| Compound | Symmetry | System | Method | HSE06-BTE average phonon linewidth normalized by frequency at room temperature [%] | off-diagonal fraction κOD/κL at room temperature from phonon Boltzmann transport at the HSE06 level [%] |
|---|---|---|---|---|---|
| LiVO2 | C2/m | temperature: 300 | Boltzmann equation in the hybrid HSE06 | 3.02 | 3.46 |